Simulation summary

## americium trichloride [P6<sub>3</sub>/m]
r2SCAN results
V<sub>zz</sub> at the Cl nucleus: -5.21 ×10²¹ V/m²
EFG asymmetry (Cl): 0.73
abs(C<sub>Q</sub>) for Cl: 10.3 MHz
highest-frequency Cl NQR line: 5.58 MHz

## Mg<sub>4</sub>IrIn [C2/c]
r2SCAN results
V<sub>zz</sub> at the In nucleus: 5.69 ×10²¹ V/m²
EFG asymmetry (In): 0.85
abs(C<sub>Q</sub>) for In: 106 MHz
highest-frequency In NQR line: 16.6 MHz